Calculated properties

crystal  space group  theory  intrinsic Sbb(900 K) [μV K⁻¹]
Bi2CaO4  Imma  HSE06+SOC  30